Relaxed structures from a DFT study of the In vacancy at the P core of the 30° Shockley partial in InP (F-43m)

They can include metastable forms and reference structures, such as a clean host or a free molecule. Learned potentials proposed many of the starting structures, and made any amorphous part.

The defect in the dipole's cell (In287P288, charge +1), relaxed in r2SCAN:
575
Lattice="22.3452 -20.4671 0.9988 21.172 20.4671 -0.9253 0 0 16.707" pbc="T T T"
P 13.01 9.78 -0.428
P 17.886 6.382 -0.253
In 27.552 7.226 -0.251
In 15.438 10.623 -0.288
In 29.916 10.664 -0.318
P 15.473 13.185 -0.253
P 25.145 6.378 -0.198
In 20.309 7.224 -0.202
P 20.287 9.781 -0.211
P 27.523 9.791 -0.242
In 22.702 10.629 -0.197
In 17.895 14.037 -0.168
In 25.118 14.042 -0.178
P 22.713 13.19 -0.148
P 17.974 16.595 -0.068
P 25.165 16.605 -0.073
In 20.395 17.464 -0.039
In 15.758 0.468 0.085
In 28.002 -2.98 0.223
P 32.982 -3.743 0.362
In 13.549 -2.939 0.372
In 11.176 -6.492 0.537
In 32.956 -6.323 0.472
P 11.198 -3.912 0.597
P 8.747 -7.245 0.662
In 6.386 -3.016 0.77
In 35.421 -2.929 0.851
P 6.598 -0.448 0.947
In 4.17 0.446 1.028
P 42.976 -0.445 1.117
P 11.457 0.235 1.088
In 40.575 0.423 1.178
P 4.42 2.994 1.248
P 35.626 -0.397 1.288
In 6.839 3.881 1.27
P 11.737 2.558 1.389
P 6.921 6.418 1.4
In 35.927 3.888 1.525
P 35.969 6.441 1.569
In 9.378 7.178 1.571
In 11.799 10.662 1.642
P 33.522 3.129 1.693
P 14.175 6.244 1.714
In 31.146 7.29 1.712
P 31.132 9.842 1.75
In 14.227 3.646 1.754
P 28.762 6.389 1.831
In 16.613 7.153 1.824
P 16.628 9.726 1.807
P 19.166 2.964 1.921
P 26.425 2.969 1.947
In 28.825 3.826 1.886
P 21.517 6.368 1.891
In 23.931 7.214 1.89
P 23.901 9.774 1.889
In 19.051 10.599 1.875
In 26.31 10.615 1.855
P 19.085 13.165 1.922
P 26.296 13.18 1.907
In 21.499 14.029 1.948
P 31.269 -0.453 1.974
In 21.584 3.812 1.95
P 21.569 16.592 2.047
In 23.973 17.466 2.033
P 24.17 -0.442 2.09
In 19.302 0.414 2.108
In 26.573 0.414 2.058
P 16.888 -0.432 2.185
P 19.534 -17.485 2.305
In 21.937 -16.619 2.256
P 22.007 -14.063 2.338
In 24.419 -13.207 2.334
In 22 -6.392 2.332
P 21.931 -3.838 2.252
P 29.238 -3.841 2.344
In 17.104 -2.984 2.292
In 24.344 -2.991 2.256
In 33.512 0.661 2.334
In 17.2 -13.193 2.405
P 24.447 -10.65 2.365
P 17.204 -10.638 2.436
In 19.613 -9.794 2.378
In 26.866 -9.8 2.4
P 19.588 -7.239 2.36
P 26.86 -7.244 2.371
In 29.284 -6.398 2.444
P 14.708 -3.832 2.444
In 31.657 -2.952 2.386
P 31.736 -10.71 2.534
In 14.762 -6.389 2.463
In 12.376 -9.807 2.582
P 12.359 -7.246 2.642
P 34.168 -7.229 2.587
In 9.99 -3.488 2.74
In 7.524 -6.469 2.771
In 36.601 -6.406 2.823
P 7.528 -3.876 2.862
P 36.664 -3.846 2.921
In 39.109 -3.013 3.026
P 3.009 -0.439 3.118
In 7.36 0.578 3.107
P 39.377 -0.463 3.247
In 0.602 0.433 3.167
In 36.984 0.372 3.358
P 8.084 2.961 3.372
P 37.098 2.959 3.578
In 10.641 3.492 3.605
P 10.595 6.138 3.627
In 34.772 7.271 3.674
P 12.997 9.733 3.739
In 32.378 3.986 3.808
P 32.343 6.518 3.804
In 12.979 7.149 3.784
P 15.471 2.892 3.904
P 17.86 6.337 3.922
In 27.552 7.225 3.922
P 27.52 9.784 3.934
In 15.42 10.605 3.883
In 29.922 10.638 3.857
P 15.452 13.173 3.92
P 22.807 2.965 4.043
P 30.035 2.968 3.961
In 17.9 3.777 3.983
In 25.212 3.814 4.027
P 25.146 6.372 3.975
In 20.284 7.197 3.97
P 20.271 9.757 3.964
In 22.686 10.611 3.979
P 22.698 13.172 4.029
In 17.876 14.026 4.011
In 25.103 14.023 4.014
P 13.07 -0.488 4.135
In 30.123 0.387 4.1
P 17.945 16.587 4.12
P 25.15 16.588 4.104
In 20.362 17.459 4.144
P 27.733 -0.453 4.183
P 20.566 -0.443 4.173
In 15.489 0.329 4.225
In 22.962 0.413 4.165
P 23.133 -17.477 4.342
In 25.545 -16.609 4.341
In 20.719 -2.992 4.333
In 18.317 -16.63 4.402
P 25.627 -14.056 4.425
In 20.794 -13.209 4.431
In 23.227 -9.799 4.449
P 23.211 -7.243 4.428
In 25.629 -6.399 4.448
P 18.318 -3.842 4.377
P 25.566 -3.845 4.363
In 27.987 -2.995 4.405
P 18.388 -14.067 4.481
In 28.044 -13.195 4.481
P 20.814 -10.65 4.464
P 28.091 -10.639 4.499
In 16.004 -9.802 4.536
P 15.98 -7.25 4.528
P 30.539 -7.233 4.549
In 18.384 -6.394 4.451
P 32.995 -3.734 4.535
In 13.546 -2.912 4.547
P 13.6 -10.649 4.639
In 30.527 -9.807 4.599
In 32.957 -6.318 4.645
P 8.738 -7.271 4.843
In 11.147 -6.445 4.762
P 11.156 -3.85 4.887
In 6.379 -3.051 5.011
In 35.46 -2.973 5.021
In 33.596 0.653 5.134
P 6.593 -0.488 5.216
In 4.167 0.439 5.239
P 42.897 -0.447 5.302
In 40.5 0.424 5.379
P 4.423 2.987 5.423
P 35.843 -0.474 5.49
In 6.854 3.844 5.492
P 6.927 6.391 5.56
In 35.95 3.896 5.684
In 9.392 7.136 5.694
P 11.841 2.802 5.836
P 35.974 6.447 5.753
In 11.797 10.652 5.804
P 33.563 3.105 5.866
P 14.22 6.334 5.902
In 31.137 7.288 5.913
P 31.128 9.833 5.937
In 14.255 3.769 5.963
In 28.813 3.825 6.028
P 28.754 6.386 6.005
In 16.648 7.198 5.999
P 16.643 9.759 5.98
In 26.303 10.604 6.032
P 19.17 2.962 6.081
P 26.416 2.966 6.12
In 21.586 3.81 6.118
P 21.515 6.365 6.061
In 23.929 7.208 6.061
P 23.895 9.765 6.063
In 19.064 10.612 6.05
P 19.088 13.172 6.095
P 26.293 13.161 6.087
In 21.499 14.03 6.124
P 16.954 -0.452 6.228
P 31.468 -0.382 6.177
In 19.344 0.413 6.233
P 21.558 16.591 6.218
In 23.96 17.461 6.211
P 24.147 -0.446 6.276
In 26.539 0.412 6.257
In 21.916 -16.613 6.434
P 21.929 -3.84 6.435
In 24.34 -2.994 6.437
In 12.18 0.278 6.393
P 19.512 -17.483 6.483
P 21.998 -14.057 6.515
In 24.409 -13.195 6.512
P 24.445 -10.639 6.54
P 19.585 -7.239 6.544
P 26.866 -7.23 6.547
In 21.996 -6.393 6.513
P 29.262 -3.817 6.516
In 17.117 -2.991 6.465
In 17.205 -13.192 6.583
P 17.204 -10.638 6.622
In 19.612 -9.794 6.559
In 26.865 -9.788 6.578
In 14.784 -6.433 6.63
In 29.294 -6.379 6.615
P 14.741 -3.892 6.571
In 31.684 -2.907 6.56
P 31.741 -10.74 6.683
In 12.384 -9.858 6.741
P 12.391 -7.313 6.78
P 34.164 -7.238 6.757
In 7.522 -6.478 6.953
In 36.597 -6.414 7.008
In 9.902 -3.106 7.023
P 7.518 -3.929 7.072
P 36.65 -3.854 7.127
In 39.087 -2.999 7.215
P 2.952 -0.443 7.283
In 0.567 0.44 7.319
In 7.69 0.463 7.346
P 39.319 -0.445 7.471
In 36.924 0.453 7.611
P 8.085 2.981 7.574
P 9.952 -0.618 7.741
P 37.097 3.01 7.769
In 10.575 3.736 7.831
P 10.582 6.311 7.841
In 34.762 7.272 7.862
P 13.009 9.785 7.918
In 32.364 3.9 7.959
P 32.351 6.456 7.976
In 13.001 7.214 7.965
In 29.91 10.634 8.038
P 15.555 2.961 8.075
P 29.997 3 8.129
P 17.894 6.381 8.098
In 20.313 7.222 8.147
In 27.548 7.212 8.102
P 20.285 9.777 8.141
P 27.515 9.771 8.111
In 15.438 10.627 8.061
P 15.47 13.188 8.098
In 30.176 0.451 8.209
P 22.808 2.966 8.218
In 17.967 3.828 8.157
In 25.215 3.814 8.206
P 25.141 6.371 8.152
In 22.698 10.622 8.156
P 22.701 13.18 8.206
In 17.892 14.038 8.187
In 25.105 14.028 8.185
P 27.78 -0.435 8.335
In 15.873 0.426 8.339
P 17.965 16.596 8.289
P 25.132 16.585 8.282
In 20.384 17.465 8.326
P 13.54 -0.508 8.398
P 20.546 -0.436 8.352
In 22.946 0.413 8.352
P 23.126 -17.473 8.511
In 25.54 -16.6 8.51
P 25.576 -3.832 8.541
In 20.716 -2.985 8.515
In 18.326 -16.617 8.589
P 25.629 -14.047 8.592
In 20.796 -13.202 8.614
In 28.056 -13.205 8.647
P 20.817 -10.644 8.645
In 23.229 -9.793 8.629
P 23.215 -7.236 8.607
In 18.377 -6.396 8.636
In 25.633 -6.387 8.624
P 18.315 -3.842 8.561
In 27.999 -2.979 8.575
P 18.39 -14.056 8.665
P 28.093 -10.646 8.667
In 15.994 -9.809 8.724
P 15.973 -7.256 8.725
P 30.537 -7.24 8.715
P 32.981 -3.743 8.711
In 13.571 -3.047 8.664
P 13.581 -10.638 8.841
In 30.529 -9.816 8.75
In 32.955 -6.324 8.816
In 11.18 -6.566 8.893
P 11.242 -4.05 8.925
P 8.744 -7.288 9.016
In 6.343 -3.005 9.16
In 35.421 -2.928 9.202
P 6.391 -0.444 9.316
In 4.061 0.483 9.401
P 42.952 -0.444 9.498
In 40.558 0.424 9.542
P 35.629 -0.396 9.642
P 4.404 3.017 9.599
In 6.852 3.856 9.65
P 6.92 6.408 9.748
In 35.927 3.887 9.885
P 35.97 6.441 9.936
In 9.359 7.23 9.894
P 9.99 -0.618 9.989
P 11.907 2.952 9.959
P 33.522 3.13 10.05
In 11.802 10.683 9.985
In 14.325 3.841 10.123
P 14.255 6.394 10.072
In 31.145 7.288 10.07
P 31.132 9.838 10.112
In 28.824 3.825 10.241
P 21.532 6.381 10.242
P 28.761 6.388 10.188
In 16.681 7.237 10.176
In 23.943 7.224 10.242
P 16.663 9.792 10.161
P 23.912 9.783 10.241
In 19.084 10.636 10.229
In 26.319 10.628 10.206
P 31.269 -0.452 10.329
In 12.27 0.449 10.338
P 19.195 2.978 10.266
P 26.423 2.97 10.302
In 21.605 3.826 10.297
P 19.103 13.194 10.278
P 26.318 13.187 10.254
In 21.516 14.046 10.305
In 19.384 0.429 10.448
In 26.568 0.414 10.417
P 21.58 16.605 10.407
In 23.987 17.475 10.395
P 16.996 -0.432 10.479
P 24.163 -0.437 10.454
In 21.924 -16.613 10.611
P 21.931 -3.833 10.615
In 17.124 -2.983 10.648
In 24.344 -2.987 10.614
P 19.523 -17.483 10.66
P 22.004 -14.057 10.692
In 24.416 -13.2 10.689
P 24.447 -10.644 10.717
In 19.612 -9.792 10.739
In 26.866 -9.793 10.748
P 19.587 -7.236 10.726
P 26.86 -7.238 10.721
In 21.999 -6.388 10.692
P 29.238 -3.841 10.694
In 31.658 -2.951 10.737
In 33.514 0.661 10.69
In 17.2 -13.191 10.768
P 17.203 -10.635 10.808
In 14.767 -6.416 10.818
In 29.287 -6.399 10.787
P 14.736 -3.865 10.772
P 31.732 -10.67 10.871
P 34.17 -7.212 10.936
In 9.986 -3.064 10.891
In 12.375 -9.81 10.954
P 12.363 -7.254 11.018
In 7.541 -6.423 11.106
In 36.605 -6.396 11.174
P 7.585 -3.868 11.183
In 7.855 0.448 11.21
P 36.665 -3.838 11.275
In 39.11 -3.008 11.384
P 2.993 -0.433 11.51
In 0.597 0.439 11.547
P 39.377 -0.461 11.617
In 36.983 0.372 11.719
P 8.144 2.96 11.706
P 37.099 2.958 11.936
In 10.6 3.798 11.959
P 10.587 6.363 12.003
In 34.772 7.284 12.039
In 13.012 7.242 12.133
P 13.016 9.809 12.095
In 32.379 3.99 12.165
P 32.345 6.522 12.163
In 15.444 10.649 12.238
In 29.93 10.675 12.209
P 15.557 2.991 12.25
P 30.035 2.971 12.317
In 17.98 3.837 12.337
P 17.906 6.391 12.276
P 25.154 6.384 12.331
In 20.325 7.233 12.326
In 27.558 7.243 12.278
P 20.302 9.791 12.318
P 27.532 9.805 12.288
In 22.715 10.641 12.333
P 15.467 13.21 12.276
P 22.812 2.973 12.4
In 25.217 3.824 12.383
P 22.736 13.203 12.382
In 17.892 14.048 12.367
In 25.144 14.061 12.355
P 25.227 16.627 12.448
P 13.365 -0.457 12.458
P 27.732 -0.452 12.54
In 22.959 0.42 12.537
In 30.123 0.388 12.455
In 15.758 0.453 12.517
P 17.96 16.604 12.478
In 20.38 17.468 12.504
P 20.556 -0.43 12.563
P 23.127 -17.47 12.693
In 25.538 -16.598 12.689
P 18.315 -3.83 12.745
P 25.568 -3.842 12.72
In 20.721 -2.981 12.697
In 18.317 -16.63 12.761
P 18.392 -14.067 12.84
P 25.628 -14.045 12.778
In 20.798 -13.208 12.79
In 28.047 -13.182 12.822
P 20.818 -10.649 12.822
P 28.093 -10.627 12.847
In 23.232 -9.798 12.806
P 23.214 -7.241 12.785
In 18.38 -6.386 12.815
In 25.633 -6.396 12.803
In 13.505 -2.995 12.825
In 27.99 -2.996 12.759
In 16.001 -9.784 12.906
In 30.524 -9.785 12.945
P 15.971 -7.226 12.911
P 30.54 -7.216 12.9
P 32.996 -3.727 12.889
P 13.598 -10.633 13.015
In 32.961 -6.31 12.998
In 11.12 -6.311 13.071
P 11.075 -3.704 13.116
P 8.748 -7.229 13.187
In 6.463 -2.963 13.304
In 35.461 -2.97 13.376
P 6.806 -0.407 13.435
In 4.341 0.441 13.526
In 33.595 0.654 13.489
P 42.913 -0.441 13.685
In 40.512 0.426 13.747
P 35.84 -0.472 13.848
P 4.44 2.997 13.754
In 6.857 3.859 13.76
P 6.929 6.411 13.901
In 35.952 3.897 14.039
P 11.88 3.021 14.101
P 35.978 6.449 14.109
In 9.363 7.231 14.072
P 33.565 3.106 14.221
P 14.254 6.414 14.247
In 11.804 10.678 14.169
In 14.311 3.868 14.285
In 16.684 7.243 14.348
In 31.142 7.31 14.267
P 16.665 9.798 14.334
P 31.132 9.862 14.29
In 12.22 0.527 14.438
P 19.185 2.975 14.449
In 28.815 3.835 14.383
P 21.53 6.38 14.423
P 28.76 6.399 14.36
In 23.944 7.23 14.419
P 23.92 9.792 14.42
In 19.087 10.638 14.403
In 26.328 10.648 14.384
P 19.111 13.195 14.449
P 26.341 13.216 14.437
P 31.469 -0.381 14.531
P 26.418 2.972 14.476
In 21.602 3.822 14.48
In 21.524 14.05 14.472
In 24.013 17.478 14.542
P 24.144 -0.443 14.643
In 19.315 0.423 14.627
In 26.538 0.416 14.615
P 21.602 16.61 14.57
P 16.889 -0.421 14.666
P 19.518 -17.482 14.838
In 21.924 -16.616 14.791
P 21.929 -3.837 14.794
In 17.099 -2.972 14.817
In 24.342 -2.992 14.794
P 22.005 -14.059 14.872
In 17.208 -13.187 14.939
In 24.416 -13.197 14.869
P 24.452 -10.641 14.896
In 19.617 -9.791 14.915
In 26.871 -9.787 14.932
P 19.587 -7.235 14.901
P 26.871 -7.23 14.902
In 21.999 -6.391 14.869
P 14.685 -3.796 14.946
P 29.265 -3.816 14.872
In 31.686 -2.906 14.916
P 17.208 -10.632 14.98
In 14.762 -6.365 14.998
In 29.298 -6.379 14.974
P 31.733 -10.67 15.053
In 12.373 -9.785 15.093
P 12.355 -7.217 15.109
P 34.169 -7.217 15.117
In 7.57 -6.385 15.292
In 10.001 -2.875 15.34
In 36.603 -6.402 15.367
P 7.624 -3.808 15.393
P 36.654 -3.846 15.483
In 39.092 -2.995 15.57
P 3.077 -0.427 15.592
In 7.836 0.535 15.631
In 0.655 0.434 15.669
P 39.318 -0.443 15.828
P 10.249 -0.278 15.853
P 8.057 3.054 15.886
In 36.924 0.453 15.967
P 37.101 3.009 16.122
In 10.53 3.774 16.115
P 10.575 6.335 16.185
In 34.761 7.288 16.206
In 32.365 3.906 16.311
P 32.353 6.464 16.325
In 12.999 7.208 16.323
P 15.544 2.979 16.404
P 29.999 3.003 16.481
In 17.969 3.833 16.519
In 30.179 0.454 16.561
P 22.807 2.968 16.581
In 25.216 3.819 16.563
P 13.295 -0.368 16.669
P 20.518 -0.434 16.732
P 27.785 -0.435 16.687
In 22.928 0.414 16.715
P 23.148 -17.476 16.863
In 18.331 -16.62 16.943
In 25.564 -16.614 16.852
P 25.637 -14.059 16.949
P 18.298 -3.832 16.909
P 25.581 -3.836 16.894
In 20.706 -2.985 16.868
P 18.395 -14.059 17.015
In 20.8 -13.205 16.967
In 28.058 -13.205 16.993
P 20.823 -10.647 16.997
P 28.095 -10.646 17.026
In 23.235 -9.796 16.983
P 23.221 -7.24 16.959
In 18.372 -6.388 16.986
In 25.638 -6.391 16.978
In 15.99 -9.788 17.07
In 30.526 -9.806 17.134
P 15.96 -7.229 17.072
P 30.536 -7.233 17.083
P 13.577 -10.617 17.174
